First-principles data

ordered ZnSe₀.₂₅S₀.₇₅ [P-43m], point defect La_Zn, ordered alloy | r2SCAN meta-GGA | closest lanthanum–sulfur distance, charge state +1 2.70 Å | off-centre displacement of the La atom at charge +1 0.47 Å